First-principles data

orthorhombic Sn₅Ge₈Si [Imm2, #44], In_Ge (site 6 of 8), 1 of 16 replaced by DFT (PBEsol) → N(E) within ~0.4 eV of EF 0.137 states/eV per atom